{"formula": "gaseous CoCl(thf)", "case": "name: chloro(tetrahydrofuran)cobalt", "xc": "ωB97M-V//ωB97X-D3(BJ)", "remark": "not checked against measurements", "AEA to a weakly bound anionic complex of fragments [eV]": 0.34}
{"formula": "gaseous WO(OtBu)2", "case": "name: bis(tert-butoxo)oxotungsten", "xc": "ωB97M-V//ωB97X-D3(BJ)", "remark": "not checked against measurements", "adiabatic electron affinity [eV]": 0.47}
{"formula": "gaseous SbH(NEt2)", "case": "name: (diethylamido)hydridoantimony", "xc": "ωB97M-V//ωB97X-D3(BJ)", "remark": "not checked against measurements", "adiabatic electron affinity [eV]": 1.13}
{"formula": "gaseous MnCp(CO)2(PF3)", "case": "name: dicarbonyl(cyclopentadienyl)(trifluorophosphine)manganese", "xc": "B2GP-PLYP-D3(BJ)//ωB97X-D3(BJ)", "remark": "not checked against measurements; the double hybrid and the other functionals disagree; spin-contaminated", "adiabatic electron affinity [eV]": -0.96, "anion vertical electron detachment energy (VEDE) [eV]": -0.21}
{"formula": "gaseous MgH(NEt2)", "case": "name: (diethylamido)hydridomagnesium", "xc": "CCSD(T)//ωB97X-D3(BJ)", "remark": "not checked against measurements; the ion is at best metastable", "adiabatic electron affinity [eV]": 0.14, "anion vertical electron detachment energy (VEDE) [eV]": 0.88}
{"formula": "gaseous MnH2", "case": "name: manganese dihydride", "xc": "CCSD(T)//ωB97X-D3(BJ)", "remark": "spin-contaminated", "adiabatic electron affinity [eV]": 0.28}
{"formula": "gaseous MoCp(CO)3", "case": "name: tricarbonyl(cyclopentadienyl)molybdenum", "xc": "PBE0-D3(BJ)//ωB97X-D3(BJ)", "adiabatic electron affinity [eV]": 2.50}